HSE predicts that InScS3 (Cmc21) has a net magnetic moment of 0.00 μB per atom.

GGA-PBEsol gives Ga2Ir2La (P4/nmm) a net magnetic moment of 0.00 μB per atom.

r2SCAN+D4 gives Si2Te (P-1) a net magnetic moment of 0.00 μB per atom.

HSE06+D3 gives Au3N20O56As (P-1) a net magnetic moment of 0.00 μB per atom.

r²SCAN predicts that PrLu8Y7O32 (Cm) (remark: 4f moments left out) has a net magnetic moment of 0.00 μB per atom.

r2SCAN+rVV10 gives Pb3As2Te2S4 (R-3m) a net magnetic moment of 0.00 μB per atom.

r²SCAN predicts that Cr3V3Ge2 (R32) (remark: the magnetic order is undecided) has a net magnetic moment of 0.08 μB per atom.

r2SCAN+rVV10 predicts that Sn4TlS8 (C2/m) has a net magnetic moment of 0.00 μB per atom.

r²SCAN predicts that Al12Th (I4/mmm) has a net magnetic moment of 0.00 μB per atom.

r²SCAN predicts that tetragonal AgTmTe2 (remark: 4f moments left out) has a net magnetic moment of 0.00 μB per atom.

r²SCAN predicts that PdWTi2 (P4/mmm) has a net magnetic moment of 0.00 μB per atom.

HSE gives Li16Fe8GaB7O32 (C2) a net magnetic moment of 0.00 μB per atom.

r²SCAN predicts that Ag3La3Sb4 (I-43d) has a net magnetic moment of 0.00 μB per atom.

r²SCAN gives Cu9Mg2La (P63/mmc) a net magnetic moment of 0.00 μB per atom.

r²SCAN predicts that Ga3Fe2Y3O12 garnet has a net magnetic moment of 0.00 μB per atom.

r²SCAN gives Mn8NbHf3 (P3m1) a net magnetic moment of 0.00 μB per atom.